With HSE, we obtain for monoclinic Rb2Si3Te5 (#12) (remark: doubtful: the gap is so narrow that the bands may be inverted) a hole eff. mass (directional harmonic avg.) of 0.432 mₑ. With PET-OMAD-S (machine-learned potential), we obtain for cubic WIrCu4 (#216) an isotropic shear modulus μ (Hill approximation) of 95.49 GPa, a VRH Young's modulus of 252.7 GPa, a C11 of 373.6 GPa, a C12 of 170.4 GPa, a C44 of 91.62 GPa and a Hill-averaged Poisson ratio of 0.323. Calculations on rhombohedral CsYCl2Br2 (#160) with HSE06@PBE yield a theoretical E_g of 5.55 eV. With r²SCAN, we obtain for CoPt7 (I4/mmm) (+0.8% biaxial strain in the (001) plane) a magnetic moment of 0.48 μB per atom. With WC, we obtain for cubic MgLaYAl (#216) a density of states N(E) averaged over approximately E_F ± 0.4 eV of 0.755 states/eV per atom. With HSE, we obtain for tetragonal Zr4PtIn2Ga (#139) (remark: doubtful: it includes the strain energy of another functional's geometry) a heat of formation of -0.60 eV atom⁻¹. With GFN1-xTB (tight binding), we obtain for In6GaAlN8 (P3m1) (-1.2% biaxial strain in the (0001) plane) an E_strain of 2.227 meV atom⁻¹ and a direction-averaged in-plane stress σ_ip (positive for tension) of -1.881 GPa. Calculations on tetragonal InGa2AlP4 (#82) with PET-OMat-S (machine-learned potential) yield a heat of formation of -0.42 eV atom⁻¹. Calculations on Cs2KMoCl6 (Fm-3m) with GGA-PBEsol yield a largest local spin magnetic moment μ_spin of 2.374 μ_B, a Hill-averaged Poisson ratio of 0.315, an isotropic aggregate V_P of 3.106 km/s, a transverse acoustic velocity v_T in polycrystalline form of 1.614 km/s and a Debye characteristic temperature from elastic data of 171.7 K. With HSE06+D3, we obtain for thiourea (CH4N2S) (Pnma) (at 4 GPa) (remark: doubtful) a hole eff. mass (directional harmonic avg.) of 0.973 mₑ. Calculations on NaAuO2 (Cmcm) with optB86b-vdW (remark: doubtful: it includes the strain energy of another functional's geometry) yield a heat of formation of -0.88 eV atom⁻¹. With PET-MAD-S 1.6 (machine-learned potential), we obtain for tetragonal InAlAsSb (#123) a bulk elastic modulus of 63 GPa. Calculations on rhombohedral Ge4SiC5 (#160) (8 GPa) with r2SCAN+rVV10 yield a volumetric change of -9.167 %. With PET-OMAD-S (machine-learned potential), we obtain for monoclinic PbN3Br (#11) a bulk elastic modulus of 41 GPa. Calculations on Mn5NiCu4 (P3m1) with r²SCAN (remark: not the ground state) yield a magnetic moment of 1.98 μB per atom. With GGA-PBEsol, we obtain for monoclinic TaTi2S2Se4 (#8) (at the lattice parameters of TaSn2S2Se4) a theoretical E_g of 0.00 eV. With WC, we obtain for Mn2NiAl3 (P4/mmm) a magnetic moment of 0.69 μB per atom. With HSE, we obtain for trigonal MgSnF6 (#163) a theoretical E_g of 7.57 eV. Calculations on tetragonal Co4PtNi4 (#139) (-2.4% uniaxial strain parallel to [100]) with r²SCAN yield a magnetic moment of 1.18 μB per atom. Calculations on tetragonal CsNbO3 (#99) with SevenNet-l3i5 (machine-learned potential) yield a heat of formation of -2.39 eV atom⁻¹. Calculations on monoclinic SrHfFe4Ge4 (#12) with SCAN (remark: doubtful: it includes the strain energy of another functional's geometry) yield a heat of formation of -0.29 eV atom⁻¹. With GGA-PBEsol, we obtain for hexagonal Mn6ZnGe (#187) a magnetic moment of 0.76 μB per atom. Calculations on trigonal MgTlO6I (#149) with r²SCAN (remark: doubtful: two programs disagree under PBEsol) yield a heat of formation of -1.17 eV atom⁻¹. Calculations on CsRb2ReO4 (I-42m) with r²SCAN yield an effective mass of electrons of 1.03 mₑ.